{"formula": "interfacial fluorine interstitial in coincidence-matched CoSi₂(111)/Ti(0001) with the CoSi₂ slab terminated by Si", "case": "interstitial solute at its most stable position, 0.86 nm² of interface per solute, lattices rotated 10.9° and matched at 7:12 surface cells, imposed titanium strains -2.2% and -2.2%", "xc": "r2SCAN meta-GGA", "remark": "not checked against measurements; an idealized interface, with no sites tried inside the Ti; the partner has distorted; it has slipped into the other material's first layer; the host has moments that may be an artifact; the interface was relaxed in a higher electronic state", "segregation energy from its most stable form, which pushes one Co off its site into an interstice, in bulk CoSi2 (negative if bound) [eV]": -3.35}